With scalar-relativistic Hartree-Fock, we obtain for the F + Se system (two neutral atoms in free space) (lowest electronic state found, classical scattering by the repulsive part of the potential, by centre-of-mass energy) (remark: not checked against measurements) an elastic momentum-transfer cross section Qm at 100 eV of 2.60 Å², an elastic momentum-transfer cross section Qm at 300 eV of 1.60 Å², an elastic momentum-transfer cross section Qm at 1000 eV of 0.756 Å² and an elastic momentum-transfer cross section Qm at 3000 eV of 0.340 Å².

Calculations on the V + Tl system (two neutral atoms in free space) (lowest electronic state found, classical scattering by the repulsive part of the potential, by centre-of-mass energy) with scalar-relativistic MP2 (remark: not checked against measurements) yield an elastic momentum-transfer cross section Qm at 100 eV of 4.79 Å².

With scalar-relativistic LDA, we obtain for the Ti + Ba system (two neutral atoms in free space) (lowest electronic state found, classical scattering by the repulsive part of the potential, by centre-of-mass energy) (remark: not checked against measurements) an elastic momentum-transfer cross section Qm at 100 eV of 4.64 Å², an elastic momentum-transfer cross section Qm at 300 eV of 2.85 Å², an elastic momentum-transfer cross section Qm at 1000 eV of 1.47 Å² and an elastic momentum-transfer cross section Qm at 3000 eV of 0.762 Å².

With scalar-relativistic CCSD(T), we obtain for the N + Ta system (two neutral atoms in free space) (lowest electronic state found, classical scattering by the repulsive part of the potential, by centre-of-mass energy) (remark: not checked against measurements) an elastic momentum-transfer cross section Qm at 100 eV of 2.63 Å².